Simulation summary

Q: What does DFT-PBE give for InGa₂Sn₃ (I4̄m2) (remark: doubtful: the cell and its end members may not have kept one structure)?
A: The GaSn–InSn mixing energy (I4̄m2 endmembers as reference) is 12.8 meV atom⁻¹.